Simulation summary

## gas-phase dissociative electron attachment e⁻ + RuCpH → RuH⁻ + Cp
CCSD(T)//ωB97X-D3(BJ) results
remark: not checked against measurements; some of this molecule's thresholds have a large triples correction
thermochemical onset at 0 K: 3.34 eV